When the Zn–Lu pair (neutral atoms, isolated) (lowest electronic state found, spin-unrestricted) is calculated with scalar-relativistic r²SCAN, the 2M_S at R = 0.8 Å is 3, the 2M_S at R = 0.9 Å is 3, the 2M_S at R = 1 Å is 3, the 2M_S at R = 1.1 Å is 3, the 2M_S at R = 1.2 Å is 3 and the 2M_S at R = 1.3 Å is 3.